First-principles data

PBE+D3(BJ) run on trigonal Hf2ZrSe6 in P-3m1 finished: calculated gap between the highest occupied and lowest unoccupied levels = 0.147 eV
DFT-r2SCAN run on orthorhombic TiPtSi in Pnma finished: calculated gap between the highest occupied and lowest unoccupied levels = 0.000 eV
DFT-r2SCAN run on trigonal ordered Ge0.9375Si0.0625 in P3m1 finished: calculated gap between the highest occupied and lowest unoccupied levels = 0.059 eV
DFT (LDA) run on trigonal SnTi2S6 in P-3m1, point defect Bi_{S} (site 1 of 3), x_Bi = 16.7% finished: calculated gap between the highest occupied and lowest unoccupied levels = 0.000 eV